First-principles data

[r2SCAN] SiGe(010) surface (Cm, monoclinic), 7.9-Å-thick slab passivated with hydrogen: electron affinity = 3.3 eV
[SG4] W3NbS6Se2 (Amm2, orthorhombic): density of states within about 0.4 eV of the Fermi level = 0.229 states/eV per atom
[PBEsol] AuZn5 (P21/m), (100) surface, 7.7 Å film: work function = 4.4 eV
[mTASK] La2AsSb (P63/mmc), neutral La vacancy, 32-atom cell: density of states within about 0.4 eV of the Fermi level = 0.329 states/eV per atom
[PBEsol] TiTaN (titanium tantalum nitride) (P3m1, trigonal), C_N center, substituted fraction x = 1/9: density of states within about 0.4 eV of the Fermi level = 0.400 states/eV per atom
[r2SCAN] Ni6PtGe4 (nickel platinum germanide) (P3m1, trigonal), In_Ge center (site 1 of 4), substituted fraction x = 1/12: substitution energy = -0.1 eV
[PBEsol] Mo-Ni compound MoNi3 (Pmmn, orthorhombic): formation energy = -0.1 eV per atom
[PBEsol] Fe-Pt compound FePt3 (P4/mmm, tetragonal), Cr_Pt center (site 2 of 2), substituted fraction x = 1/24: largest spin moment on one atom = 3.263 μB
[r2SCAN] Pt-Au-Ga compound Pt2AuGa2 (P4/mbm, tetragonal), (100)-oriented surface, 11.1 Å thick layer: calculated band gap = 0.0 eV
[PBEsol] ThOPo (P4/nmm, tetragonal), I_Po center, substituted fraction x = 1/8: lattice constant a = 4.037 Å, lattice constant c = 8.761 Å, mean distance from the doped site to its 8 nearest neighbours = 3.440 Å, change in volume per atom = -0.389 %
[PBEsol] Sc2TaNbGe2, (001) film, about 15 Å thick, with Hf for the outermost Sc: calculated band gap = 0.0 eV
[r²SCAN+SOC] Hf-Ta-Ga compound Hf3Ta2Ga3 (P-31m, trigonal), neutral V_Hf center, supercell of 48 atoms: density of states within about 0.4 eV of the Fermi level = 0.605 states/eV per atom
[PBEsol] Cu2InAlSe4 (copper indium aluminum selenide) (I-42m, tetragonal): volume = 23 Å³ per atom
[r2SCAN] Co2Te2ClBr (Pmm2, orthorhombic), ultrathin sheet, 1-layer slab: density of states within about 0.2 eV of the Fermi level = 0.320 states/eV per atom, spin polarisation near the Fermi level = 4.21 %, largest spin moment on one atom = 0.347 μB
[vdW-DF3-opt1] La-Ag-In compound La3Ag3In (P-1, triclinic), (010)-oriented surface, 11.2 Å thick layer (remark: doubtful: it includes the strain energy of another functional's geometry): surface energy = 0.9 J/m²
[r2SCAN] CdNiF4 (Cmmm), (100) surface, 10.4 Å film: electron affinity = 5.8 eV